First-principles data

[MACE-MPA-0 (machine-learned potential)] NbTi2TaO8 (Pmmm, #47): K_0 = 199 GPa
[PET-OMat-S (machine-learned potential)] ordered CdS0.75Te0.25 (Pmm2, #25): K_0 = 47 GPa
[PBE] Hf5TiN6 (P-3m1): K_0 = 260 GPa
[PBEsol] NaKSe (F-43m, #216): K_0 = 21 GPa